First-principles data

We ran DFT (PBEsol) on orthorhombic Ni₃Au₃Ag₂ [Fmm2] and found that its average nearest-neighbor distance around Ni (CN = 12) is 2.731 angstrom.
We ran DFT (PBEsol) on Fe3Pt6MnNi2 [C2/m] (remark: not the ground state) and found that its average nearest-neighbor distance around Ni (CN = 12) is 2.660 angstrom and its average nearest-neighbor distance around Mn (CN = 12) is 2.674 angstrom.
When orthorhombic Au₂NiAg₃In₂ [C222] is calculated with DFT (PBEsol), the average nearest-neighbor distance around Ni (CN = 12) is 2.866 angstrom.
When monoclinic CoNiCu₁₀ [C2/m] is calculated with r2SCAN meta-GGA, the average nearest-neighbor distance around Ni (CN = 12) is 2.514 angstrom and the average nearest-neighbor distance around Co (CN = 12) is 2.532 angstrom.